First-principles data

Task: estimate the r²SCAN result for an O atom (bonded to 2 In and 1 Ga; 3.13 Å from the defect) at an O vacancy with one H 2.3 Å away (charge -1; as H on metal; the missing O was bonded to 1 In, 2 Ga and 1 Zn; the metals nearest to the vacant site are Ga at 1.6 Å, In at 1.7 Å, Ga at 2.5 Å, Zn at 2.6 Å and In at 3.7 Å) in non-crystalline In–Ga–Zn oxide with [In]:[Ga]:[Zn] = 1:2:1 (remark: such values missed their lab check; a learned potential made the glass; metals trap two of the electrons, and in HSE06 such forms are almost never as stable as charge +1).
Answer: quadrupole coupling C_Q of ¹⁷O 3.93 MHz and field-gradient asymmetry η 0.48

Task: estimate the ωB97M-V//ωB97X-D3(BJ) result for the gas-phase dissociative electron attachment e⁻ + GaMe3(PH3) → GaMe2(PH3)⁻ (as loosely held pieces) + CH3 (remark: not checked against measurements).
Answer: thermochemical threshold energy at 0 K 2.37 eV

Q: What does LAK on r²SCAN geometries give for an O atom (bonded to 2 Ga; 2.51 Å from the defect) at interstitial H (charge -1; as H on metal; nearest metals Ga at 1.6 Å, Ga at 2.5 Å, Ga at 2.9 Å, Ga at 3.0 Å and Ga at 3.2 Å) in amorphous Ga-Zn mixed oxide with a molar Ga-to-Zn ratio of 2:1 (remark: such values missed their lab check; a learned potential made the glass; usually not the lowest form at this charge)?
A: The quadrupole coupling C_Q of ¹⁷O is -4.95 MHz.

Q: What does CCSD(T)//ωB97X-D3(BJ) give for the gas-phase dissociative electron attachment e⁻ + MgCp(vinyl) → MgCp⁻ + C2H3 (remark: not checked against measurements)?
A: The thermochemical threshold energy at 0 K is 2.17 eV.